Simulation summary

crystal; system; method; remark; core-level O 1s binding energy (from the vacuum level of the adsorbate-free surface, calibrated to one measured line) [eV]; core-level O 1s binding-energy shift (relative to the substrate's own line) [eV]; initial-state part of the O 1s shift (relative to the substrate's own line) [eV]; final-state (screening) part of the O 1s shift (relative to the substrate's own line) [eV]
α-cristobalite SiO2(101) with 4.9 single silanols per nm²; "surface O atom (bonded to Si, and to Mo of the adsorbate; 0.4 Å below the adsorbate-free surface's top heavy atom) beside the adsorbed product of the step O-MoCl4* + N2H4 → O-MoCl3(NHNH2)* + HCl (earlier: MoCl5 binds at O-H and loses Cl as HCl), coverage 0.61 per nm²"; r2SCAN ΔSCF on r2SCAN+rVV10 geometries; "its lab check passed, but had no case like this; the product may have lower forms"; 537.44; -0.53; 0.58; -1.11